SG4 gives a (110)-oriented AsCaZn surface (space group C2/m, #12) (11.6 Å film) (remark: doubtful: it includes the strain energy of another functional's geometry) a surface energy of 1.06 J/m². PBEsol gives CrRhNi2 (space group P4/mmm) a density of states within about 0.4 eV of the Fermi level of 1.224 states/eV per atom, a spin polarisation near the Fermi level of 48.90 % and a largest spin moment on one atom of 1.798 μB. PBEsol predicts that a (010)-oriented HKSn surface (space group P21/m, #11) (9.2 Å film) has a surface energy of 0.45 J/m². r2SCAN predicts that SC16 AsGa (space group Pa-3, #205) has a lattice constant a of 6.961 Å. PET-OMAD-S (machine-learned potential) gives a (001)-oriented TiW2 surface (space group I4/mmm, #139) (9.5 Å film) a surface energy of 4.45 J/m². vdW-DF-cx gives Mo2CoNi (space group I4/mmm) a density of states within about 0.4 eV of the Fermi level of 0.972 states/eV per atom, a spin polarisation near the Fermi level of 3.49 % and a largest spin moment on one atom of 0.454 μB. AM05 gives CoLi2MgN2 (space group R3m, #160) (remark: not the ground state) a net moment of 0.35 μB per atom. MEAM (force field) predicts that a (001)-oriented Co6FeNi5 surface (space group Immm, #71) (10.3 Å film) has a surface energy of 2.00 J/m². rVV10 gives Ta replacing Sb (5-fold site) in stibnite S3Sb2 (1 in 16) (remark: doubtful: the moment doesn't fit the electron count, so bands are partly filled on this k-mesh) a calculated widest gap near the Fermi level of 0.926 eV and a calculated gap between filled and empty levels of 0.000 eV. Experimentally, undoped S3Sb2 (Pnma) has a band gap of 1.7 eV (0 K). LDA gives Hf6In2N (space group Fm-3m) a density of states within about 0.4 eV of the Fermi level of 0.795 states/eV per atom. AM05 predicts that Li4OS (space group P4/mmm, #123) has a volume of 11.6 Å³ per atom. HSE06 gives a (11-20)-oriented CaGe2In2 surface (space group P-3m1, #164) (8.9 Å film) (remark: doubtful: it includes the strain energy of another functional's geometry) a surface energy of 0.67 J/m².